DFT results

Task: estimate the LC-ωPBE-D3(BJ)/SMD//B3LYP-D4 result for the aqueous-phase hydrolysis of the Ge-O linkage by water in the GeCl2(OH)-OGeH3 cluster representing GeO2 (associative pathway in pure water, 3 extra explicit H2O) (remark: this method missed its lab check; in ωB97M-V/SMD it lies below a neighboring minimum, so is no barrier from that side).
Answer: free energy of the H-transfer transition state TS3 relative to the isolated reactants at 25 °C 25.4 kJ/mol

Task: estimate the PBE0-D3(BJ)/SMD//B3LYP-D4 result for the combined attack of HF(aq) and H3O⁺(aq) that cleaves the Si–N bond in silicon nitride modeled as the cluster Si(NHSiH3)(OH)2-NHSiH3 (with 3 extra water molecules treated explicitly, 1 mol L⁻¹ preassembled etchant, via an associative pathway) (remark: this method missed its lab check; no saddle was found, so a constrained structure stands in for it).
Answer: G(TS3, Si-N breaking) − ΣG(isolated reactants) at 25 °C -3.2 kJ/mol